Computed values

the reaction Ru(Me-amd)2(CO)2* → Ru(Me-amd)(CO)2* + Me-amd* on Ru(0001) precovered with 15.7 Zn per nm² (1.59 nm² cell, Me-amd: N,N'-dimethylacetamidinate) was studied in rev-vdW-DF2 (remark: this method missed its lab check on clean surfaces' barriers; DFT didn't follow the whole path), where its activation barrier from the adsorbed reactant equals 0.55 eV and its energy of the transition state relative to the gas-phase reactant equals -0.03 eV.